DFT results

| crystal | system | method | remark | stable charge with the Fermi level at the VBM of 4H-SiC [e] | stable charge with the Fermi level at the CBM of 4H-SiC [e] |
|---|---|---|---|---|---|
| C vacancy with N in place of Si beside it near the interface of SiO2 on the polar faces of 4H-SiC | distance from interface 1 3.8 Å, within 4H-SiC, (0001) Si-face in contact with SiO2 | DFT-r2SCAN | one site in one model; shallow levels aren't counted; the defect moves or rebonds away from this site; includes a wider rearrangement of the stack; a broken-symmetry spin state | 0.00 | -3 |